DFT results

[PBEsol] FePt (P4/mmm): crystal density = 15.79 g/cc, mean nearest-neighbour distance = 2.540 Å, unit-cell edge length a = 2.797 Å, c lattice constant = 10.12 Å, mean bond length between the Pt site and its 12 nearest neighbours = 2.754 Å; vs expt.: FePt (tetraferroplatinum, P4/mmm): density 15.07 g/cm³
[PBE] AuLaO6Ti2 (P4/mmm): crystal density = 7.280 g/cc, mean nearest-neighbour distance = 2.107 Å, unit-cell edge length a = 3.889 Å, c lattice constant = 7.956 Å, mean bond length between the Au site and its 12 nearest neighbours = 2.865 Å
[PBE] AlO3Y (Cc): crystal density = 3.607 g/cc, mean nearest-neighbour distance = 1.840 Å, unit-cell edge length a = 9.990 Å, b = 5.694 Å, c lattice constant = 5.598 Å, lattice parameter β (conventional cell) = 108.6 °; vs expt.: AlO3Y (orthorhombic, Pnma): density 5.35 g/cm³ (single crystal, undoped)
[PBE] alpha-quartz O2Si (P3_221): crystal density = 2.488 g/cc, mean nearest-neighbour distance = 1.626 Å, unit-cell edge length a = 5.021 Å, c lattice constant = 5.510 Å, shortest Si–X distance (X any atom) = 1.626 Å; vs expt.: density 2.6 g/cm³ (quartz, 293 K), a = 4.913, c = 5.405 Å (α-quartz)
[PBEsol] Ga3Te4 (Fd-3m): crystal density = 6.065 g/cc, mean nearest-neighbour distance = 2.708 Å, unit-cell edge length a = 11.64 Å, average distance from the Ga site to its first coordination shell = 2.788 Å
[PBEsol] HfO8Sn3 (I-42m): crystal density = 8.110 g/cc, mean nearest-neighbour distance = 2.024 Å, unit-cell edge length a = 5.044 Å, c lattice constant = 10.66 Å, mean bond length between the Sn site and its 4 nearest neighbours = 2.026 Å
[r2SCAN] ordered In0.2Ga0.4Al0.4Sb (Cm): crystal density = 5.021 g/cc, mean nearest-neighbour distance = 2.680 Å, unit-cell edge length a = 14.61 Å, b = 4.412 Å, c lattice constant = 10.81 Å, lattice parameter β (conventional cell) = 119.4 °
[r2SCAN] CoHfRuSi2 (Cmme): crystal density = 9.210 g/cc, mean nearest-neighbour distance = 2.395 Å, unit-cell edge length a = 5.537 Å, b = 9.427 Å, c lattice constant = 5.453 Å, mean bond length between the Ru site and its 4 nearest neighbours = 2.326 Å